Simulation summary

compound & case & method & remark & result \\
\hline
CH$_{3}$CH$_{2}$OH* dissociation to CH$_{2}$CH$_{2}$OH* and H* on the Ru(0001) surface with 1.9 preadsorbed EtCp ligands per nm² & A = 1.59 nm² & RPBE//rev-vdW-DF2 & - & activation energy of the reverse reaction from the separately adsorbed products 1.49 eV \\
the reaction SiF4* → SiF3* + F* on Si-terminated tetragonal MoSi2(112) precovered with 14.5 F per nm² & 1.24 nm² cell & r²SCAN+rVV10//rev-vdW-DF2 & the same calculation in rev-vdW-DF2 missed its lab check on clean surfaces' barriers; the surface itself rearranges; the layer rearranges into a higher form than its reference, and a lower one may exist; an adsorbed state may be short-lived; the layer has a lower arrangement that the search missed; counts from the reactant's rearranged layer; the top may be too high, as its layer is in a higher form than the reactant's; may include a further rebuilding of the surface; only an estimate, as no saddle converged & activation energy of the reverse reaction from the separately adsorbed products 2.31 eV \\
dissociation of adsorbed Si$_{2}$H$_{6}$ into adsorbed SiH$_{3}$SiH$_{2}$ and H on (CH$_{3}$)$_{3}$CN-precovered Mo(110) (1.7 (CH$_{3}$)$_{3}$CN per nm²) & A = 1.75 nm² & r²SCAN+rVV10//rev-vdW-DF2 & the same calculation in rev-vdW-DF2 missed its lab check on clean surfaces' barriers; the saddle is mainly another motion than the bond's breaking & activation energy of the reverse reaction from the separately adsorbed products 3.29 eV; transition-state energy referenced to the vapor-phase reactant -0.31 eV \\
reaction Ni(Me-amd)2* → Ni(Me-amd)* + Me-amd* on Al/Ni-terminated NiAl(110) precovered with 4.9 CN per nm² & 1.64 nm² cell, Me-amd: N,N'-dimethylacetamidinate & rev-vdW-DF2 & this method missed its lab check on clean surfaces' barriers; the saddle has no imaginary mode on a rigid slab; the barrier may be too low, as DFT didn't follow the whole path & activation energy of the reverse reaction from the separately adsorbed products 1.71 eV; transition-state energy referenced to the vapor-phase reactant -2.75 eV \\
elementary reaction Al(CH$_{3}$)$_{3}$* → Al(CH$_{3}$)$_{2}$* + CH$_{3}$* on the Al-terminated (001) surface of θ-phase CuAl$_{2}$ with copper preadsorbed at 21.9 atoms/nm² & A = 1.46 nm² & optB88-vdW//rev-vdW-DF2 & the same calculation in rev-vdW-DF2 missed its lab check on clean surfaces' barriers; the surface itself rearranges; the layer rearranges into a lower form than its reference; an adsorbed state may be short-lived; the layer has a lower arrangement that the search missed; the barrier may be too high, as the path starts above the reactants' lowest state; counts from the reactant's rearranged layer; the top may be too high, as its layer is in a higher form than the reactant's; the layer is metastable; the products may have a lower form, or attract; the top lies below the separated reactants or products & activation energy of the reverse reaction from the separately adsorbed products -0.19 eV \\
the reaction Co(cyclo[CCHCHCHCH])* → Co* + cyclo[CCHCHCHCH]* on Co/Si-terminated CoSi(100) precovered with 15.4 Si per nm² & 1.17 nm² cell & r²SCAN+rVV10//rev-vdW-DF2 & the same calculation in rev-vdW-DF2 missed its lab check on clean surfaces' barriers; the surface itself rearranges; the layer rearranges into a higher form than its reference, and a lower one may exist; the barrier may be too high, as the path starts above the reactants' lowest state; the saddle has no imaginary mode on a rigid slab; the slab's lower magnetic state isn't used & activation energy of the reverse reaction from the separately adsorbed products 2.48 eV \\
Rh–F bond scission in RhF* to give Rh* and F* on B-modified Rh(111) (23.8 B adatoms per nm²) & A = 1.01 nm² & r²SCAN+rVV10//rev-vdW-DF2 & the same calculation in rev-vdW-DF2 missed its lab check on clean surfaces' barriers; the surface itself rearranges; the layer rearranges into a lower form than its reference; an adsorbed state may be short-lived; the layer has a lower arrangement that the search missed; the saddle has no imaginary mode on a rigid slab; counts from the reactant's rearranged layer; the slab's lower magnetic state isn't used & activation energy of the reverse reaction from the separately adsorbed products 1.80 eV \\
reaction CH3* → CH2* + H* on Al-terminated RuAl(100) precovered with 5.6 CH3 per nm² & A = 1.07 nm² & optB88-vdW//rev-vdW-DF2 & the same calculation in rev-vdW-DF2 missed its lab check on clean surfaces' barriers & activation energy of the reverse reaction from the separately adsorbed products 1.04 eV; ΔΔE_TS (covered − clean, each vs. gas phase) 0.12 eV \\
reaction Si3H8* + Cl* → SiH3SiH2SiH2* + HCl* on Si-terminated C54-TiSi2(111) precovered with 10.3 Cl per nm² & A = 1.36 nm² & r²SCAN+rVV10//rev-vdW-DF2 & the same calculation in rev-vdW-DF2 missed its lab check on clean surfaces' barriers; the surface itself rearranges; the layer rearranges into a lower form than its reference; an adsorbed state may be short-lived; the layer has a lower arrangement that the search missed; the barrier may be too high, as the path starts above the reactants' lowest state; may include a further rebuilding of the surface & activation energy of the reverse reaction from the separately adsorbed products 2.46 eV \\
elementary step CCH$_{2}$CH$_{2}$CCCHCHC* → CCH$_{2}$CH$_{2}$C* + CCHCHC* on Ir(111) at an O precoverage of 5.8 nm⁻² & A = 1.03 nm² & r²SCAN+rVV10//rev-vdW-DF2 & the same calculation in rev-vdW-DF2 missed its lab check on clean surfaces' barriers; the barrier may be too high, as the path starts above the reactants' lowest state; the layer rearranges into a higher form than its reference, and a lower one may exist & activation energy of the reverse reaction from the separately adsorbed products 1.88 eV; ΔΔE_TS (covered − clean, each vs. gas phase) 1.62 eV \\
reaction CO* → C* + O* on Si-terminated CoSi2(111) precovered with 16.1 Si per nm² & A = 1.12 nm² & optB88-vdW//rev-vdW-DF2 & the same calculation in rev-vdW-DF2 missed its lab check on clean surfaces' barriers; the surface itself rearranges & activation energy of the reverse reaction from the separately adsorbed products 1.73 eV \\
reaction SiH4* → SiH3* + H* on Ni-terminated δ-Ni2Si(100) (axes b < a < c) precovered with 1.9 (EtCp) per nm² & A = 1.57 nm² & optB88-vdW//rev-vdW-DF2 & the same calculation in rev-vdW-DF2 missed its lab check on clean surfaces' barriers; the top lies below the separated reactants or products & activation energy of the reverse reaction from the separately adsorbed products -0.07 eV; transition-state energy referenced to the vapor-phase reactant -1.26 eV \\